Computed values

In the lab, NiSi (Pnma) shows a work function of 4.82 eV. r2SCAN predicts that MnP-type nickel monosilicide (001) (No. 62) (5.5 Å thick layer) has an E<sub>vac</sub> − E<sub>F</sub> of 4.3 eV.
PET-MAD-S 1.6 (machine-learned potential) predicts that orthorhombic NbZrTi<sub>2</sub>Ge<sub>2</sub>Si<sub>6</sub> (No. 21) has a volume of 15 Å3/atom.
PBEsol gives monoclinic SbSn<sub>2</sub> (No. 3) an a of 3.155 angstrom, a b lattice parameter of 25.05 angstrom, a unit cell dimension c of 4.425 angstrom, a volumetric mass density of 7.273 g/cm³, an average nearest-neighbor distance of 3.040 angstrom and an interaxial angle β in the conventional cell of 110.3 deg.
PBE+D3(BJ) gives a sheet of TiSnS2Se2 (Pm) (4 layers) (remark: doubtful) a cleaving energy of 0.4 J m-2.
PBE gives trigonal CoMnS<sub>2</sub> (10-10) (No. 164) (8.5 Å thick layer) an E<sub>vac</sub> − E<sub>F</sub> of 4.9 eV.
PBEsol predicts that CuPt-ordered GaP<sub>0.5</sub>As<sub>0.5</sub> (11-20) (No. 160) (11.8 Å thick layer) has a conduction band minimum below the vacuum level of 4.2 eV.
PBE predicts that monoclinic Mo<sub>2</sub>W<sub>5</sub> (001) (No. 12) (5.3 Å thick layer) has a γ<sub>surf</sub> of 3.4 J m-2.
PBEsol gives the (11-20) surface of B2NP (R3m) (5.8 Å film) a conduction band minimum below the vacuum level of 4.3 eV.
PBE gives Zr<sub>Sc</sub> in L12 Pt<sub>3</sub>Sc (substitution level 1/8) (remark: doubtful) an electronic density of states near the Fermi level (within about 0.4 eV) of 0.582 states/eV per atom.
PBEsol predicts that Ge substituting for Si (next to 1 Nb, 5 Pt and 2 Si) in NbPt2Si3 (Pmc21) (1 in 12) has a ΔE<sub>sub</sub> of 0.5 eV.
PBEsol gives the (110) surface of Ta2O5 (Cmmm) (11.0 Å film) a γ<sub>surf</sub> of 0.7 J m-2.
PBE predicts that Ni<sub>Co</sub> in beta-cobalt (doped with 12.5% nickel) has an electronic density of states near the Fermi level (within about 0.4 eV) of 1.098 states/eV per atom, a spin polarisation near the Fermi level of -63.24 %, a total spin moment m<sub>s</sub> of the cell of 12.04 Bohr magnetons and a maximum atom-resolved spin moment of 1.693 Bohr magnetons.